First-principles data

Q: What does r2SCAN give for LaMg₈Pd₄ (space group I4/mmm, no. 139)?
A: The ε″ (interband, 0.5 eV) is 150, the ε″ (interband, 0.75 eV) is 83, the ε″ (interband, 1 eV) is 44, the ε″ (interband, 1.25 eV) is 26, the ε″ (interband, 1.5 eV) is 19 and the ε″ (interband, 2 eV) is 11.

Task: estimate the r2SCAN result for NbVIrPt (space group Pmmm, no. 47).
Answer: ε″ (interband, 3 eV) 26 and ε″ (interband, 5 eV) 11

Q: What does r2SCAN give for BaSrPt₈B₂ (space group P6/mmm, no. 191)?
A: The ε″ (interband, 3 eV) is 12 and the ε″ (interband, 5 eV) is 5.9.

Task: estimate the r2SCAN+rVV10 result for La8GeSb3Te4 (space group R-3m).
Answer: ε″ (interband, 0.5 eV) 1.8, ε″ (interband, 0.75 eV) 0.88, ε″ (interband, 1 eV) 0.57, ε″ (interband, 1.25 eV) 1.4, ε″ (interband, 1.5 eV) 4.6 and ε″ (interband, 2 eV) 5.6

Q: What does r2SCAN give for Sr2Pt4Ga3Sb (space group P-4m2)?
A: The ε″ (interband, 0.5 eV) is 73, the ε″ (interband, 0.75 eV) is 40, the ε″ (interband, 1 eV) is 36, the ε″ (interband, 1.25 eV) is 27, the ε″ (interband, 1.5 eV) is 28 and the ε″ (interband, 2 eV) is 17.

Q: What does r2SCAN give for Ti₆FeGa₂ (space group P-62m, no. 189)?
A: The ε″ (interband, 3 eV) is 20 and the ε″ (interband, 5 eV) is 8.0.

Q: What does r2SCAN give for Ti₆RhP₂ (space group P-62m, no. 189)?
A: The ε″ (interband, 3 eV) is 17 and the ε″ (interband, 5 eV) is 8.5.

Task: estimate the r2SCAN result for Ta₄GaGeC₂ (space group P-6m2, no. 187).
Answer: ε″ (interband, 0.5 eV) 38, ε″ (interband, 0.75 eV) 36, ε″ (interband, 1 eV) 44, ε″ (interband, 1.25 eV) 36, ε″ (interband, 1.5 eV) 24 and ε″ (interband, 2 eV) 17

Q: What does r2SCAN give for TiNiAg (space group I4mm, no. 107)?
A: The ε″ (interband, 3 eV) is 21 and the ε″ (interband, 5 eV) is 4.9.

Q: What does r2SCAN give for ordered MnGa₀.₅Al₀.₅ (space group P4/mmm, no. 123)?
A: The ε″ (interband, 0.5 eV) is 51, the ε″ (interband, 0.75 eV) is 45, the ε″ (interband, 1 eV) is 38, the ε″ (interband, 1.25 eV) is 29, the ε″ (interband, 1.5 eV) is 21 and the ε″ (interband, 2 eV) is 16.

Q: What does r2SCAN give for Ca₃Mg₃In₂Ga (space group P-62m, no. 189)?
A: The ε″ (interband, 0.5 eV) is 42, the ε″ (interband, 0.75 eV) is 21, the ε″ (interband, 1 eV) is 26, the ε″ (interband, 1.25 eV) is 29, the ε″ (interband, 1.5 eV) is 32 and the ε″ (interband, 2 eV) is 16.

Q: What does r2SCAN give for CaRhPdGa₂ (space group I-4m2, no. 119)?
A: The ε″ (interband, 0.5 eV) is 49, the ε″ (interband, 0.75 eV) is 31, the ε″ (interband, 1 eV) is 31, the ε″ (interband, 1.25 eV) is 25, the ε″ (interband, 1.5 eV) is 19 and the ε″ (interband, 2 eV) is 20.

Task: estimate the r2SCAN result for PdAuGa₃ (space group Immm, no. 71).
Answer: ε″ (interband, 0.5 eV) 104, ε″ (interband, 0.75 eV) 60, ε″ (interband, 1 eV) 56, ε″ (interband, 1.25 eV) 41, ε″ (interband, 1.5 eV) 32 and ε″ (interband, 2 eV) 25

Q: What does r2SCAN give for Ag₄Al₃ (space group Cm, no. 8)?
A: The ε″ (interband, 3 eV) is 9.5 and the ε″ (interband, 5 eV) is 3.4.

Q: What does r2SCAN give for Pd₅Ag₆ (space group C2/m, no. 12)?
A: The ε″ (interband, 0.5 eV) is 61, the ε″ (interband, 0.75 eV) is 38, the ε″ (interband, 1 eV) is 27, the ε″ (interband, 1.25 eV) is 22, the ε″ (interband, 1.5 eV) is 19 and the ε″ (interband, 2 eV) is 15.

Task: estimate the r2SCAN result for Sc₃Zr₄Al (space group Immm, no. 71).
Answer: ε″ (interband, 0.5 eV) 62, ε″ (interband, 0.75 eV) 44, ε″ (interband, 1 eV) 30, ε″ (interband, 1.25 eV) 27, ε″ (interband, 1.5 eV) 25 and ε″ (interband, 2 eV) 24